According to r²SCAN, wurtzite carborundum (remark: doubtful: it includes the strain energy of another functional's geometry) has a total-energy difference E − E_R3m of 4.09 meV/atom.

At the r²SCAN level, 4H-zinc(II) sulfide (starting from the P63mc structure) shows a total-energy difference E − E_R3m of 0.26 meV/atom.